Task: estimate the optB88-vdW result for TaAuCo in P6<sub>3</sub>/mmc, #194.
Answer: volume 15.3 Å3/atom

Task: estimate the r2SCAN meta-GGA result for WPtRu in P4/nmm (remark: doubtful).
Answer: ρ(300 K) 12.2 micro-ohm cm

Q: What does r2SCAN meta-GGA give for Zn3PtSn8 in Pm-3m?
A: The volume is 24.3 Å3/atom.

Task: estimate the r2SCAN+D4 result for Cs<sub>4</sub>Si<sub>2</sub>AsP<sub>3</sub> in Cm, #8 (remark: doubtful: it includes the strain energy of another functional's geometry).
Answer: formation energy per atom -0.60 eV per atom

Q: What does HSE06 hybrid DFT give for Ge3Se in Cmcm?
A: The computed E<sub>g</sub> is 0.00 eV.

Task: estimate the PET-OMat-S+D3(BJ) (machine-learned potential) result for CdI2-type HfS<sub>2</sub> (+2.4% shear strain between [1-100] and [11-20]).
Answer: total energy per atom referenced to zero strain 2.115 meV/atom and shear stress σ<sub>s</sub> 1.322 GPa

Task: estimate the HSE06 hybrid DFT result for Ba<sub>4</sub>SiGeO<sub>8</sub> in Pmn2<sub>1</sub>, #31 (at 8 GPa).
Answer: computed E<sub>g</sub> 6.59 eV

Q: What does r2SCAN meta-GGA give for Zr<sub>2</sub>RuIn in P4/mmm, #123 (at 8 GPa)?
A: The unit-cell parameter a is 3.126 Å, the unit cell dimension c is 7.700 Å, the volumetric mass density is 8.793 g cm⁻³, the mean NN distance is 2.850 Å, the minimum first-shell distance around Ru is 2.761 Å and the longest Ru bond length in the first coordination shell is 2.761 Å.

Q: What does GGA-PBEsol give for TaV<sub>5</sub> in C2/m, #12?
A: The volume is 13.8 Å3/atom.

Task: estimate the GGA-PBEsol result for Pb<sub>5</sub>Se<sub>3</sub>Te<sub>2</sub> in Immm, #71 (at 1 GPa) (remark: without LO-TO splitting).
Answer: maximum zone-center phonon frequency (no LO-TO splitting) 140 cm-1

Q: What does r2SCAN meta-GGA give for AlB<sub>2</sub>PAs<sub>2</sub> in Imm2, #44 (+3.6% uniaxial strain along [010]) (remark: without LO-TO splitting)?
A: The maximum zone-center phonon frequency (no LO-TO splitting) is 651 cm-1.

Task: estimate the DFT-LDA result for Sn<sub>3</sub>Si<sub>2</sub>Ge<sub>2</sub>C<sub>3</sub> in Cm, #8.
Answer: volume 16.3 Å3/atom

Task: estimate the GGA-PBEsol result for YCuSe<sub>2</sub> in C2/m, #12.
Answer: Hill shear modulus 27.31 GPa, Young's modulus (Voigt–Reuss–Hill average) 70.73 GPa, polycrystalline Poisson's ratio ν (Hill average) 0.295, longitudinal sound velocity v<sub>l</sub> (polycrystalline) 4.021 km/s and polycrystalline shear wave velocity 2.169 km/s

Q: What does MACE-MPA-0 (machine-learned potential) give for Sr<sub>2</sub>Bi<sub>2</sub>O<sub>7</sub> in Imma, #74 (-1% biaxial strain in the (010) plane) (remark: without LO-TO splitting)?
A: The maximum zone-center phonon frequency (no LO-TO splitting) is 648 cm-1.

Q: What does r2SCAN meta-GGA give for Ba<sub>2</sub>Cu<sub>2</sub>HfSe<sub>5</sub> in C2/m, #12?
A: The volumetric mass density is 6.450 g cm⁻³, the mean NN distance is 2.597 Å, the unit-cell parameter a is 14.13 Å, the b is 4.115 Å, the unit cell dimension c is 9.590 Å and the conventional unit cell angle β is 115.7 °.

Task: estimate the PET-OMat-S (machine-learned potential) result for CaMg<sub>2</sub>P<sub>2</sub> in P-3m1, #164 (-2.4% uniaxial strain along [0001]) (remark: without LO-TO splitting).
Answer: maximum zone-center phonon frequency (no LO-TO splitting) 315 cm-1